First-principles data

GGA-PBEsol run on Hg5SSe2Te2 (R3m), (11-20) surface, 4.4 Å film finished: γ_surf = 0.13 J/m^2
PW91 run on InGaAl2P3As (Cm, No. 8) finished: CBM effective mass = 0.11 m_e